r²SCAN gives a (111) slab of NbWB2 (Amm2) a surface energy of 2.8 J/m2. the study of a defect (r2SCAN, against HSE06's band edges) gives a H interstitial defect in Mg3HgS4 (P-43m) a defect's formation energy in mid-gap, under the growth that favours it of 1.04 eV. r²SCAN predicts that La3CoGe3 (C2/m) has a formation energy of -0.8 eV/atom. r²SCAN gives La2Zn6Si3 (P-62m) a shear modulus of 62 GPa and a Young's modulus of 151 GPa. r²SCAN predicts that a (010) slab of BaCaTi2O6 (Amm2) has an ionization energy of 6.2 eV. r2SCAN+U predicts that Mo2O4(P2O7) (Pnma) has a net magnetic moment of 0.0 μB/atom. r2SCAN+rVV10 predicts that a (113) slab of Cu2CdSiTe2Se2 (Fmm2) has a surface energy of 0.5 J/m2. DD-r2SCANH gives gugiaite (Ca2BeSi2O7) a calculated band gap of 8.9 eV. r²SCAN predicts that inverse trirutile Mn2TeO6 (P42/mnm) has a volume of 11 Å³/atom. r2SCAN+rVV10 predicts that a neutral S vacancy in HgCdTeS (R3m) (S-rich) has a formation energy of 1.9 eV. r²SCAN gives Na3Pd20P6 (Fm-3m) a density of 8.98 g/cm³, an energy above competing phases of -17 meV/atom, a cohesive energy of 4.17 eV/atom and a states at Fermi level of 0.38 per eV per atom. r2SCAN+rVV10 predicts that Ba2VS4 (P21/m) has a density of 3.99 g/cm³, an energy above competing phases of 17 meV/atom and a cohesive energy of 5.00 eV/atom.